| crystal | system | theory | remark | result |
|---|---|---|---|---|
| C-type yttria | vacant O site (Va_O), in its lowest form at each charge | HSE06 hybrid DFT | not checked against measurements | donor level (+/0) above Ev 4.19 eV; pressure dependence of the (+1/0) level above EV, d(ET − EV)/dP 3 meV/GPa; pressure coefficient of EC − ε(+1/0) 26 meV/GPa |
| interstitial H in a stack of monoclinic HfO2(010) between Mo(110) electrodes | 3.2 Å inside the electrode from interface 1, 9.4×10¹³ per cm² | HSE06 hybrid DFT | one site in one model; not checked against measurements | E_form (EF = electrode Fermi level, μ referenced to molecular H2) 0.34 eV |
| an O vacancy near the interface of amorphous HfO2 on amorphous InGa3Zn2O8 | 5.8 Å into the amorphous HfO2 from interface 1, total charge +1, reaction: H in the O vacancy → the vacancy + H on a nearby anion | HSE06 + transition-state theory with a kT/h prefactor | one path at one site in one model; may include a change elsewhere in the stack; not checked against measurements | log10 of the ZPE-corrected forward rate constant in s⁻¹ at 125 °C -19.4; log10 of the ZPE-corrected forward rate constant in s⁻¹ at 400 °C -6.0 |
| amorphous Si3N4 with 4.3 NH2 and 4.3 NH per nm² | reaction Ru(dmbd)(CO)3 → RuC9H10O3(NH2)* (in which the surface's Si-N bond parts, with what it took from the surface in brackets; Ru(dmbd)(CO)3 = tricarbonyl(2,3-dimethylbutadiene)ruthenium) at a full inhibitor layer of butanal (bound by butanal → C4H8O*; 0.9 per nm²), 1.16 nm² cell | r2SCAN+rVV10 | not checked against measurements; its edge-sharing tetrahedra may be unusually reactive; one patch of a glass that a learned potential made; the slab has a lower form | energy of the transition state with respect to the separated reactants 0.57 eV; reaction barrier from the adsorbed state 1.36 eV; transition-state energy difference between the inhibited and uninhibited surfaces (inhibited − uninhibited, each at its best site) -0.42 eV; ΔE_rxn (separated reactants → adsorbed products) 0.07 eV |
| polar orthorhombic (Pca21) Hf0.5Zr0.5O2 with La on 12.5% of the cation sites, Ce on 6.25% of the cation sites and compensating vacancies on 3.12% of the O sites | stress-free, one quasi-random Hf13Zr13La4Ce2O62 cell | r2SCAN+rVV10 | the polar phase is strongly distorted | average dynamical charge of La, Born (transverse) 4.26 e; average dynamical charge of Hf, Born (transverse) 5.27 e; average dynamical charge of Zr, Born (transverse) 5.32 e; average dynamical charge of Ce, Born (transverse) 5.28 e; average dynamical charge of O, Born (transverse) -2.67 e |
| bare alpha-Al2O3(0001) | reaction Al* + BCl3(g) → [1 B in Al's place]* + AlCl3(g) at a top Al atom (originally bonded to 3 O), 1.37 nm² cell | ωB97M-V//r2SCAN+rVV10 | not checked against measurements | ΔE_conv -1.69 eV |
| NF3 on Si(100)-(2×1) with each dimer atom capped by a single Cl | coverage 0.85 per nm², reacted: split into N (on Si) and 3 × F (on Si), 3 F-N bonds opened | rev-vdW-DF2//r2SCAN+rVV10 | not checked against measurements; other products may be lower | reactive adsorption energy from the gas (negative if exothermic) -8.93 eV |
| zinc-blende-type Ga0.75Sc0.25N alloyed with In at a cation fraction of 12.5% | stress-free, one quasi-random Ga30Sc12In6N48 cell | DFT (PBEsol) | not checked against measurements | energy relative to the wurtzite-type (B4) structure 44.6 meV per formula unit |
| RuCpEt(CO)2 adsorbed on amorphous SiO2 with 4.1 F per nm² | coverage 0.69 per nm², intact | HSE06-D3//r2SCAN+rVV10 | not checked against measurements; one small patch, and a learned potential made the glass; the surface is metastable, as it has a lower form | binding energy to the surface (negative if bound) -0.89 eV |
| the gas-phase dissociation GaMe2(SiCl3) → GaMe2 + SiCl3 | - | PBE0-D3(BJ)//ωB97X-D3(BJ) | not checked against measurements | 0 K bond dissociation energy 3.04 eV |
| N(CH3)2_ads + H2O_ads → HN(CH3)2_ads + OH_ads over Mo(110) | - | rev-vdW-DF2 | - | O–H distance in the transition state, breaking bond 0.99 angstrom; N-H bond length in the transition state (forming bond) 2.20 angstrom; magnitude of the TS imaginary frequency with the slab atoms held fixed 96 cm^-1; net atomic Bader charges summed over the adsorbate in the transition state -0.52 e; zero-point energy correction to the forward activation energy 0.00 eV |
| a-Ta2O5 with a surface OH coverage of 4.7 per nm² | HfCl4 adsorbed on a full inhibitor layer of trimethoxy(propyl)silane (bound by Si(nPr)(OMe)3 + H* → SiC5H13O2* + CH4O; 1.6 per nm²), less one molecule per cell,, 1.27 nm² cell | ωB97M-V//r2SCAN+rVV10 | not checked against measurements; one patch of a glass that a learned potential made; the slab has a lower form | molecular adsorption energy (negative if bound) -1.94 eV |